We ran r2SCAN on a neutral missing cobalt atom (VCo) in tetragonal HfCo₂Si₂ (I4/mmm) (under cobalt-rich conditions) and found that its formation energy is 1.3 eV.
When a neutral missing nickel atom (VNi) in hexagonal Y₁₀NiAl₃ (P6₃/mmc) (under nickel-rich conditions) is calculated with r2SCAN, the formation energy is 1.5 eV.
We ran r2SCAN on a neutral missing chromium atom (VCr) in cubic AgZnCr₄Se₈ (F4̄3m) (under chromium-rich conditions) and found that its formation energy is 4.2 eV.
When a neutral As vacancy in Ga8As7P (F-43m) (site 4a at 0 0 0, As-rich) is calculated with r2SCAN, the formation energy is 3.9 eV.
We ran r2SCAN on a neutral missing germanium atom (VGe) in tetragonal Ge₃Si (P4̄m2) (under Ge-rich growth conditions, 1a site at x = 0, y = 0, z = 0) and found that its formation energy is 3.2 eV.
We ran r2SCAN+U on a neutral Sr vacancy in SrNi4O8 (R-3m) (Sr-rich) and found that its formation energy is 8.7 eV.
We ran r2SCAN on a neutral missing phosphorus atom (Va_P) in orthorhombic V₄P₃ (Cmcm) (4c site (0, 0.7, 0.25), under P-rich conditions) and found that its formation energy is 2.9 eV.
When a neutral Te vacancy in Ga4SnSb2Te (I-42m) (Te-rich) is calculated with r2SCAN+rVV10, the formation energy is 3.5 eV.